When NiAs-type LaI (r2SCAN-relaxed structure) is calculated with r2SCAN+SOC + Boltzmann transport with a constant mean free path (remark: not checked against measurements; the structure isn't fully relaxed; without dispersion, so weakly bound layers or chains may lie too far apart), the Δρ⊥/ρ0 (orbital, averaged over three axes, Bλ = 100 T·nm) is 4.0 %, the Δρ⊥/ρ0 (orbital, averaged over three axes, Bλ = 1000 T·nm) is 150 %, the longitudinal orbital MR (three-axis average, field × mean free path = 100 T nm) is 1.1 % and the longitudinal orbital MR (three-axis average, field × mean free path = 1000 T nm) is 17 %.
When tetragonal GaPt3 in I4/mcm, no. 140 (r2SCAN-relaxed structure) is calculated with r2SCAN + Boltzmann transport with a constant mean free path (remark: not checked against measurements; the lattice has imaginary phonons at 295 K in one or more functionals), the Δρ⊥/ρ0 (orbital, averaged over three axes, Bλ = 100 T·nm) is 1.4 %, the Δρ⊥/ρ0 (orbital, averaged over three axes, Bλ = 1000 T·nm) is 32 %, the longitudinal orbital MR (three-axis average, field × mean free path = 100 T nm) is 0.77 % and the longitudinal orbital MR (three-axis average, field × mean free path = 1000 T nm) is 18 %.
We ran PBEsol + Boltzmann transport with a constant mean free path on hexagonal Ir3Mo in P63/mmc, no. 194 (r2SCAN-relaxed structure) (remark: not checked against measurements) and found that its Δρ⊥/ρ0 (orbital, averaged over three axes, Bλ = 100 T·nm) is 0.86 %, its Δρ⊥/ρ0 (orbital, averaged over three axes, Bλ = 1000 T·nm) is 29 %, its longitudinal orbital MR (three-axis average, field × mean free path = 100 T nm) is 0.20 % and its longitudinal orbital MR (three-axis average, field × mean free path = 1000 T nm) is 4.6 %.
When Li2BaSi in Pmmn (r2SCAN structure, axes a < c < b) is calculated with LAK + Boltzmann transport with a constant mean free path (remark: not checked against measurements; its Fermi surface is small, so slight doping could change this greatly), the Δρ⊥/ρ0 (orbital, averaged over three axes, Bλ = 100 T·nm) is 2.8 %, the Δρ⊥/ρ0 (orbital, averaged over three axes, Bλ = 1000 T·nm) is 140 %, the longitudinal orbital MR (three-axis average, field × mean free path = 100 T nm) is 0.078 % and the longitudinal orbital MR (three-axis average, field × mean free path = 1000 T nm) is 0.74 %.
When alpha-Pt3Nb (crystal structure from r2SCAN, cell edges a, c, b in order of increasing length) is calculated with PBEsol + Boltzmann transport with a constant mean free path (remark: not checked against measurements), the Δρ⊥/ρ0 (orbital, averaged over three axes, Bλ = 100 T·nm) is 1.3 %, the Δρ⊥/ρ0 (orbital, averaged over three axes, Bλ = 1000 T·nm) is 41 %, the longitudinal orbital MR (three-axis average, field × mean free path = 100 T nm) is 0.67 % and the longitudinal orbital MR (three-axis average, field × mean free path = 1000 T nm) is 16 %.
We ran r2SCAN + Boltzmann transport with a constant mean free path on orthorhombic CoMo3B3 in Cmcm, no. 63 (relaxed using the r2SCAN functional, a the shortest axis and c the longest) (remark: not checked against measurements) and found that its Δρ⊥/ρ0 (orbital, averaged over three axes, Bλ = 100 T·nm) is 3.9 %, its Δρ⊥/ρ0 (orbital, averaged over three axes, Bλ = 1000 T·nm) is 83 %, its longitudinal orbital MR (three-axis average, field × mean free path = 100 T nm) is 1.9 % and its longitudinal orbital MR (three-axis average, field × mean free path = 1000 T nm) is 27 %.
We ran r2SCAN+SOC + Boltzmann transport with a constant mean free path on tetragonal Be2CaGe2 in P4/nmm, no. 129 (r2SCAN-relaxed structure) (remark: not checked against measurements) and found that its Δρ⊥/ρ0 (orbital, averaged over three axes, Bλ = 100 T·nm) is 1.8 %, its Δρ⊥/ρ0 (orbital, averaged over three axes, Bλ = 1000 T·nm) is 76 %, its longitudinal orbital MR (three-axis average, field × mean free path = 100 T nm) is 0.65 % and its longitudinal orbital MR (three-axis average, field × mean free path = 1000 T nm) is 10 %.
When hexagonal AgYSi in P-62m, no. 189 (r2SCAN-relaxed structure) is calculated with r2SCAN+SOC + Boltzmann transport with a constant mean free path (remark: not checked against measurements), the Δρ⊥/ρ0 (orbital, averaged over three axes, Bλ = 100 T·nm) is 3.1 %, the Δρ⊥/ρ0 (orbital, averaged over three axes, Bλ = 1000 T·nm) is 110 %, the longitudinal orbital MR (three-axis average, field × mean free path = 100 T nm) is 0.88 % and the longitudinal orbital MR (three-axis average, field × mean free path = 1000 T nm) is 16 %.
When hexagonal InMg3 in P63/mmc, no. 194 (r2SCAN-relaxed structure) is calculated with HSE06 + Boltzmann transport with a constant mean free path (remark: not checked against measurements), the Δρ⊥/ρ0 (orbital, averaged over three axes, Bλ = 100 T·nm) is 4.8 %, the Δρ⊥/ρ0 (orbital, averaged over three axes, Bλ = 1000 T·nm) is 82 %, the longitudinal orbital MR (three-axis average, field × mean free path = 100 T nm) is 2.5 % and the longitudinal orbital MR (three-axis average, field × mean free path = 1000 T nm) is 31 %.
When AuCu3-type Pd3La (r2SCAN-relaxed structure) is calculated with r2SCAN+SOC + Boltzmann transport with a constant mean free path (remark: not checked against measurements), the Δρ⊥/ρ0 (orbital, averaged over three axes, Bλ = 100 T·nm) is 0.18 %, the Δρ⊥/ρ0 (orbital, averaged over three axes, Bλ = 1000 T·nm) is 12 %, the longitudinal orbital MR (three-axis average, field × mean free path = 100 T nm) is 0.23 % and the longitudinal orbital MR (three-axis average, field × mean free path = 1000 T nm) is 14 %.
When tetragonal Al2Ru2LaB in P4/mmm, no. 123 (r2SCAN-relaxed structure) is calculated with r2SCAN + Boltzmann transport with a constant mean free path (remark: not checked against measurements), the Δρ⊥/ρ0 (orbital, averaged over three axes, Bλ = 100 T·nm) is 1.6 %, the Δρ⊥/ρ0 (orbital, averaged over three axes, Bλ = 1000 T·nm) is 58 %, the longitudinal orbital MR (three-axis average, field × mean free path = 100 T nm) is 0.49 % and the longitudinal orbital MR (three-axis average, field × mean free path = 1000 T nm) is 13 %.
We ran HSE06 + Boltzmann transport with a constant mean free path on monoclinic Mo3Y2Si4 in P21/c, no. 14 (r2SCAN-relaxed structure, c < a < b) (remark: not checked against measurements) and found that its Δρ⊥/ρ0 (orbital, averaged over three axes, Bλ = 100 T·nm) is 4.6 %, its Δρ⊥/ρ0 (orbital, averaged over three axes, Bλ = 1000 T·nm) is 130 %, its longitudinal orbital MR (three-axis average, field × mean free path = 100 T nm) is 2.7 % and its longitudinal orbital MR (three-axis average, field × mean free path = 1000 T nm) is 34 %.
We ran HSE06 + Boltzmann transport with a constant mean free path on orthorhombic AlAuCa in Pnma, no. 62 (r2SCAN-relaxed structure, b < a < c) (remark: not checked against measurements) and found that its Δρ⊥/ρ0 (orbital, averaged over three axes, Bλ = 100 T·nm) is 1.8 %, its Δρ⊥/ρ0 (orbital, averaged over three axes, Bλ = 1000 T·nm) is 44 %, its longitudinal orbital MR (three-axis average, field × mean free path = 100 T nm) is 0.86 % and its longitudinal orbital MR (three-axis average, field × mean free path = 1000 T nm) is 16 %.
We ran LAK + Boltzmann transport with a constant mean free path on tetragonal In4Rb in I4/mmm, no. 139 (r2SCAN-relaxed structure) (remark: not checked against measurements) and found that its Δρ⊥/ρ0 (orbital, averaged over three axes, Bλ = 100 T·nm) is 3.3 %, its Δρ⊥/ρ0 (orbital, averaged over three axes, Bλ = 1000 T·nm) is 82 %, its longitudinal orbital MR (three-axis average, field × mean free path = 100 T nm) is 1.2 % and its longitudinal orbital MR (three-axis average, field × mean free path = 1000 T nm) is 18 %.
We ran HSE06 + Boltzmann transport with a constant mean free path on NiAs-type SnAu (r2SCAN-relaxed structure) (remark: not checked against measurements) and found that its Δρ⊥/ρ0 (orbital, averaged over three axes, Bλ = 100 T·nm) is 0.79 %, its Δρ⊥/ρ0 (orbital, averaged over three axes, Bλ = 1000 T·nm) is 29 %, its longitudinal orbital MR (three-axis average, field × mean free path = 100 T nm) is 0.40 % and its longitudinal orbital MR (three-axis average, field × mean free path = 1000 T nm) is 13 %.
When cubic Ir4Ca3Ge4 in I-43m, no. 217 (r2SCAN-relaxed structure) is calculated with PBEsol + Boltzmann transport with a constant mean free path (remark: not checked against measurements), the Δρ⊥/ρ0 (orbital, averaged over three axes, Bλ = 100 T·nm) is 2.3 %, the Δρ⊥/ρ0 (orbital, averaged over three axes, Bλ = 1000 T·nm) is 62 %, the longitudinal orbital MR (three-axis average, field × mean free path = 100 T nm) is 1.4 % and the longitudinal orbital MR (three-axis average, field × mean free path = 1000 T nm) is 28 %.
We ran r2SCAN+SOC + Boltzmann transport with a constant mean free path on Pd3Be in Cmcm (r2SCAN structure, axes a < c < b) (remark: not checked against measurements) and found that its Δρ⊥/ρ0 (orbital, averaged over three axes, Bλ = 100 T·nm) is 1.6 %, its Δρ⊥/ρ0 (orbital, averaged over three axes, Bλ = 1000 T·nm) is 38 %, its longitudinal orbital MR (three-axis average, field × mean free path = 100 T nm) is 0.77 % and its longitudinal orbital MR (three-axis average, field × mean free path = 1000 T nm) is 15 %.
When orthorhombic Pd2Ca2Ge in Fdd2, no. 43 (r2SCAN-relaxed structure, c < a < b) is calculated with LAK + Boltzmann transport with a constant mean free path (remark: not checked against measurements), the Δρ⊥/ρ0 (orbital, averaged over three axes, Bλ = 100 T·nm) is 4.1 %, the Δρ⊥/ρ0 (orbital, averaged over three axes, Bλ = 1000 T·nm) is 150 %, the longitudinal orbital MR (three-axis average, field × mean free path = 100 T nm) is 1.6 % and the longitudinal orbital MR (three-axis average, field × mean free path = 1000 T nm) is 18 %.
When AlB2-type ScB2 (r2SCAN-relaxed structure) is calculated with HSE06 + Boltzmann transport with a constant mean free path (remark: not checked against measurements), the Δρ⊥/ρ0 (orbital, averaged over three axes, Bλ = 100 T·nm) is 0.31 %, the Δρ⊥/ρ0 (orbital, averaged over three axes, Bλ = 1000 T·nm) is 15 %, the longitudinal orbital MR (three-axis average, field × mean free path = 100 T nm) is 0.089 % and the longitudinal orbital MR (three-axis average, field × mean free path = 1000 T nm) is 5.9 %.
We ran r2SCAN+SOC + Boltzmann transport with a constant mean free path on tetragonal Be12Mo in I4/mmm, no. 139 (r2SCAN-relaxed structure) (remark: not checked against measurements) and found that its Δρ⊥/ρ0 (orbital, averaged over three axes, Bλ = 100 T·nm) is 2.7 %, its Δρ⊥/ρ0 (orbital, averaged over three axes, Bλ = 1000 T·nm) is 70 %, its longitudinal orbital MR (three-axis average, field × mean free path = 100 T nm) is 1.0 % and its longitudinal orbital MR (three-axis average, field × mean free path = 1000 T nm) is 16 %.
When cubic Ag3Pt in Pm-3m, no. 221 (r2SCAN-relaxed structure) is calculated with r2SCAN+SOC + Boltzmann transport with a constant mean free path (remark: not checked against measurements), the Δρ⊥/ρ0 (orbital, averaged over three axes, Bλ = 100 T·nm) is 0.98 %, the Δρ⊥/ρ0 (orbital, averaged over three axes, Bλ = 1000 T·nm) is 18 %, the longitudinal orbital MR (three-axis average, field × mean free path = 100 T nm) is 0.17 % and the longitudinal orbital MR (three-axis average, field × mean free path = 1000 T nm) is 4.0 %.
We ran HSE06 + Boltzmann transport with a constant mean free path on tetragonal Pb3Au in I-42m, no. 121 (r2SCAN-relaxed structure) (remark: not checked against measurements) and found that its Δρ⊥/ρ0 (orbital, averaged over three axes, Bλ = 100 T·nm) is 6.3 %, its Δρ⊥/ρ0 (orbital, averaged over three axes, Bλ = 1000 T·nm) is 110 %, its longitudinal orbital MR (three-axis average, field × mean free path = 100 T nm) is 3.5 % and its longitudinal orbital MR (three-axis average, field × mean free path = 1000 T nm) is 42 %.
We ran r2SCAN+SOC + Boltzmann transport with a constant mean free path on CaAu5 in F-43m (r2SCAN structure) (remark: not checked against measurements) and found that its Δρ⊥/ρ0 (orbital, averaged over three axes, Bλ = 100 T·nm) is 1.8 %, its Δρ⊥/ρ0 (orbital, averaged over three axes, Bλ = 1000 T·nm) is 41 %, its longitudinal orbital MR (three-axis average, field × mean free path = 100 T nm) is 1.2 % and its longitudinal orbital MR (three-axis average, field × mean free path = 1000 T nm) is 28 %.
When Sc2AlSi2 in P4/mbm (r2SCAN structure) is calculated with r2SCAN + Boltzmann transport with a constant mean free path (remark: not checked against measurements), the Δρ⊥/ρ0 (orbital, averaged over three axes, Bλ = 100 T·nm) is 1.7 %, the Δρ⊥/ρ0 (orbital, averaged over three axes, Bλ = 1000 T·nm) is 29 %, the longitudinal orbital MR (three-axis average, field × mean free path = 100 T nm) is 0.95 % and the longitudinal orbital MR (three-axis average, field × mean free path = 1000 T nm) is 19 %.